HSE06 run on monoclinic HfO2 [P21/c], Mg on Hf's site next to Sc on Hf's site, charge 0, spin 1/2, about C1 symmetry, nucleus: O with 2 Hf at 2.01 to 2.09 Å and 1 Sc at 2.10 Å, 2.56 Å from the atom with the most spin finished: p-orbital spin population in the atom's PAW sphere = 0.044 electrons
HSE06 run on α-alumina [No. 167], interstitial gold atom (Au_i), charge 0, spin 1/2, about C1 symmetry, nucleus: O with 4 Al at 1.84 to 2.10 Å, 2.68 Å from the atom with the most spin (remark: this charge is never the stable one) finished: p-orbital spin population in the atom's PAW sphere = 0.017 electrons
HSE06 run on monoclinic gallium oxide, lithium substituting for gallium next to fluorine substituting for oxygen (Li_Ga–F_O), charge 0, spin 1/2, on the Ga site with 4 O at a mean 1.84 Å and the O site with 3 Ga at a mean 1.91 Å, about C1 symmetry, nucleus: O with 3 Ga at 1.85 to 1.99 Å, 2.54 Å from the atom with the most spin finished: p-orbital spin population in the atom's PAW sphere = 0.104 electrons
HSE06 run on cubic Y2O3 [Ia-3], Al on Y's site next to interstitial H, charge +2, spin 1/2, on the Y site with 6 O at a mean 2.28 Å, about C1 symmetry, nucleus: O with 1 Al at 1.82 Å and 3 Y at 2.38 to 2.60 Å, 2.93 Å from the atom with the most spin finished: p-orbital spin population in the atom's PAW sphere = 0.033 electrons
HSE06 run on monoclinic ZrO2 [P21/c], C on O's site next to Sc on Zr's site, charge +1, spin 1, on the O site with 3 Zr at a mean 2.09 Å, about C1 symmetry, nucleus: O with 1 Sc at 2.19 Å and 3 Zr at 2.19 to 2.24 Å, 2.68 Å from the atom with the most spin finished: p-orbital spin population in the atom's PAW sphere = 0.024 electrons
HSE06 run on sinoite (disilicon dinitride oxide), oxygen-on-nitrogen antisite next to a nitrogen-on-oxygen antisite (O_N–N_O), charge +1, spin 1/2, about C1 symmetry, nucleus: N with 2 Si at 1.66 to 1.70 Å, part of the defect and with the most spin finished: p-orbital spin population in the atom's PAW sphere = 0.516 electrons
HSE06 run on gallium nitride, calcium substituting for gallium (Ca_Ga), charge 0, spin 1/2, about Cs symmetry, nucleus: N with 4 Ga at 1.93 to 1.96 Å, 2.89 Å from the atom with the most spin, mean of 2 alike finished: p-orbital spin population in the atom's PAW sphere = 0.044 electrons
HSE06 run on h-boron nitride, boron monovacancy next to beryllium substituting for boron (V_B–Be_B), at the measured lattice, charge -1, spin 1/2, about C1 symmetry, nucleus: N with 3 B at 1.43 to 1.44 Å, 2.39 Å from the atom with the most spin finished: p-orbital spin population in the atom's PAW sphere = 0.030 electrons
HSE06 run on aluminum nitride, lithium substituting for aluminum next to boron substituting for aluminum (Li_Al–B_Al), charge 0, spin 1, about C1 symmetry, nucleus: N with 3 Al at 1.89 to 1.90 Å and 1 Li at 2.27 Å, 3.46 Å from the atom with the most spin finished: p-orbital spin population in the atom's PAW sphere = 0.477 electrons
HSE06 run on α-quartz silica, interstitial lithium atom next to gallium substituting for silicon (Li_i–Ga_Si), charge +1, spin 1/2, about C1 symmetry, nucleus: O with 1 Si at 1.70 Å and 1 Ga at 1.93 Å, with the most spin (remark: HSE06, which gave the structure, may spread the hole too far) finished: p-orbital spin population in the atom's PAW sphere = 0.666 electrons
HSE06 run on HfZrO4 [Pc], Al on Zr's site next to Ti on Hf's site, polar orthorhombic phase, Hf and Zr in alternate (001) planes, charge 0, spin 1/2, about C1 symmetry, nucleus: O with 1 Al at 1.98 Å, 1 Zr at 2.03 Å and 1 Hf at 2.14 Å, 2.47 Å from the atom with the most spin (remark: a lower, rearranged state exists) finished: p-orbital spin population in the atom's PAW sphere = 0.078 electrons